Relaxed structures from a DFT study of the gas-phase ligand exchange InF3 + SiH2Cl2 → InHF2 + SiHCl2F

They can include metastable forms and fragments. Learned potentials proposed many of the starting structures.

The products' complex (2 Cl, 3 F, 2 H, 1 In and 1 Si atoms, singlet), relaxed in ωB97X-D3(BJ):
9
pbc="F F F"
In 0.389 -1.472 -1.281
F 0.623 -0.073 -2.608
F -1.015 -0.026 -0.027
F 1.535 -0.896 0.209
Cl -1.72 2.527 1.112
Si -0.314 1.079 0.952
H -0.34 -2.975 -1.435
H 0.89 1.611 0.327
Cl -0.048 0.224 2.752

The reactants' complex (2 Cl, 3 F, 2 H, 1 In and 1 Si atoms, singlet), relaxed in ωB97X-D3(BJ):
9
pbc="F F F"
In -0.724 1.763 -0.266
F -0.085 2.808 -1.755
F -1.541 2.56 1.289
F -1.308 -0.082 -0.686
Cl 2.019 -2.653 0.885
Si 0.503 -1.475 0.169
H -0.652 -1.724 1.029
H 0.487 -1.662 -1.281
Cl 1.302 0.466 0.617
